{"formula": "Li2HP3O9", "sg": "P1", "xc": "DFT-r2SCAN", "CBM effective mass [m_0]": 0.59}